Within r2SCAN meta-GGA, the Mn_Cu + F_i defect complex in CuAl2 [I4/mcm] (θ phase structure, 96-site supercell, 3.31 Å apart, sharing 1 host neighbour, F beside 2 Al) (remark: leaves out electrons at density maxima between the atoms) is found to have a net Bader charge of manganese of -1.83 e and a net Bader charge of fluorine of -1.02 e.
Within r2SCAN meta-GGA, Mn on N's site in Ti2AlN [P63/mmc] is found to have a net Bader charge of manganese of -1.61 e, a magnetic moment on the Mn atom of 0 μB, an Ω_rel of 16.3 Å^3 and a shortest Mn-Ti interatomic distance of 2.21 Å.
Within r2SCAN meta-GGA, Mn substituting for Si in Pd2Si [P-62m] (the lowest of the inequivalent sites) is found to have a net Bader charge of manganese of 0.90 e, a magnetic moment on the Mn atom of 4.27 μB, an Ω_rel of 5.2 Å^3, a shortest Mn-Pd interatomic distance of 2.54 Å and a shortest Mn-Si interatomic distance of 3.26 Å.